| Crystal | Symmetry | System | Functional | Remark | Result |
|---|---|---|---|---|---|
| NiAg2Cu5 | R3m, no. 160 | Li replacing Cu (LiCu) (site 2 of 5), x_Li = 20% | DFT (PBEsol) | - | N(E) within ~0.4 eV of EF 0.450 states/eV per atom; spin polarization around the Fermi energy -6.59 %; cell spin magnetic moment 0.102 μB; largest on-site spin moment 0.125 μB |
| Pt8Cu | I4/mmm | Ni substituting for Pt (next to 2 Cu and 10 Pt), 12.5% Ni | DFT (PBEsol) | - | N(E) within ~0.4 eV of EF 1.409 states/eV per atom; spin polarization around the Fermi energy -8.77 %; largest on-site spin moment 0.439 μB |
| HfIrRhSn | I-4m2, no. 119 | Ta replacing Hf (TaHf), site fraction 1/8 | vdW-DF2 | - | N(E) within ~0.4 eV of EF 0.527 states/eV per atom |
| Sc4PAsBi2 | P2/m, no. 10 | - | DFT (PBEsol) | - | N(E) within ~0.4 eV of EF 0.398 states/eV per atom |
| Sc6CuTe2 | P-62m, no. 189 | - | hybrid DFT (HSE06) | - | N(E) within ~0.4 eV of EF 0.716 states/eV per atom |
| Ta3NbW2Ru2 | Pmm2, no. 25 | neutral Ru vacancy (VRu), simulation box of 32 atoms | hybrid DFT (HSE06) | - | N(E) within ~0.4 eV of EF 0.363 states/eV per atom |
| Fe5Al3 | Im-3m, no. 229 | neutral Fe vacancy (VFe) (next to 8 Fe), simulation box of 32 atoms | DFT (r2SCAN) | - | N(E) within ~0.4 eV of EF 0.744 states/eV per atom; spin polarization around the Fermi energy -56.48 %; cell spin magnetic moment 45.7 μB; largest on-site spin moment 2.852 μB |
| Ni5Si2 | Cccm, no. 66 | neutral Si vacancy (VSi), simulation box of 28 atoms | hybrid DFT (HSE06) | - | N(E) within ~0.4 eV of EF 0.415 states/eV per atom |
| Ba3BiO | R-3m, no. 166 | - | DFT (r2SCAN) | - | N(E) within ~0.4 eV of EF 0.537 states/eV per atom |
| L12 TaCo3 | Pm-3m, no. 221 | Hf replacing Ta (HfTa), site fraction 1/8 | SG4 | - | N(E) within ~0.4 eV of EF 1.129 states/eV per atom |
| Pt2SSe2Te | Pm, no. 6 | Sb replacing Te (SbTe) (site 2 of 2), site fraction 1/4 | rVV10 | - | N(E) within ~0.4 eV of EF 0.283 states/eV per atom |
| CoPdSi | P4/nmm, no. 129 | neutral Pd vacancy (VPd), simulation box of 24 atoms | hybrid DFT (HSE06) | - | N(E) within ~0.4 eV of EF 0.426 states/eV per atom |
| NiSeS | P213, no. 198 | - | DFT-LDA | - | N(E) within ~0.4 eV of EF 0.683 states/eV per atom |
| hexagonal pentatitanium trisilicide | - | Bi replacing Ti (BiTi) (8-fold site), site fraction 1/30 | HISS | - | N(E) within ~0.4 eV of EF 0.413 states/eV per atom |
| Mo2GaC MAX phase | - | - | r2SCAN+SOC | - | N(E) within ~0.4 eV of EF 0.551 states/eV per atom |
| LaZnAl | P4/nmm, no. 129 | Y replacing La (YLa), x_Y = 12.5% | DFT (PBEsol) | - | N(E) within ~0.4 eV of EF 0.819 states/eV per atom |
| LaNi4B | P-31m, no. 162 | Al replacing B (AlB), site fraction 1/6 | hybrid DFT (HSE06) | - | N(E) within ~0.4 eV of EF 0.334 states/eV per atom |
| La2PdZnAs2O2 | P-4m2, no. 115 | neutral La vacancy (VLa), simulation box of 32 atoms | r2SCAN+SOC | - | N(E) within ~0.4 eV of EF 0.356 states/eV per atom |
| Mo3NiB3 | Cmcm | Ta substituting for Mo (15-fold site), 1 in 18 | hybrid DFT (HSE06) | - | N(E) within ~0.4 eV of EF 0.263 states/eV per atom |
| LiO8 | P-1, no. 2 | Ca replacing Li (CaLi), site fraction 1/4 | DFT-LDA | doubtful: a missing or small moment may come from starting with too little spin, or none | N(E) within ~0.4 eV of EF 0.360 states/eV per atom |
| CaAg2GeSi | I4mm, no. 107 | neutral Si vacancy (VSi), simulation box of 25 atoms | r2SCAN+SOC | - | N(E) within ~0.4 eV of EF 0.334 states/eV per atom |
| In6AsSb5 | P4mm, no. 99 | Sn replacing In (SnIn) (next to 2 In and 8 Sb), site fraction 1/12 | DFT (PBEsol) | doubtful | N(E) within ~0.4 eV of EF 0.445 states/eV per atom |
| Al4NAs3 | C2, no. 5 | neutral Al vacancy (VAl) (next to 4 As), simulation box of 48 atoms | BEEF-vdW | - | N(E) within ~0.4 eV of EF 0.146 states/eV per atom |
| MgSc4In3 | Pmma | - | WC | - | N(E) within ~0.4 eV of EF 0.851 states/eV per atom |